First-principles data

Within r2SCAN+U, KFeMo2O8 (space group C2/c) is found to have a volume of 17 Å³ per atom.